{"compound": "Cd6Se4TeS", "space_group": "C222", "method": "HSE06", "remark": "doubtful: it includes the strain energy of another functional's geometry", "ΔH_mix relative to Cd₃Se₂Te (I4̄m2) and Cd₃Se₂S (I4̄m2) [meV atom⁻¹]": 2.058}